VRh$_{3}$Ga$_{2}$ in P4/mmm, #123, zinc on the gallium site (Zn$_{\mathrm{Ga}}$), sublattice concentration 1/8 / r2SCAN / DOS near E$_{F}$ (about ±0.4 eV): 0.559 states/eV per atom
Zn$_{2}$Ge$_{3}$O$_{8}$, (100) thin film, approximately 10 Å thick, indexed in the ordered unit cell, with Mg on the outermost Zn sites / r2SCAN / calculated direct band gap: 3.380 eV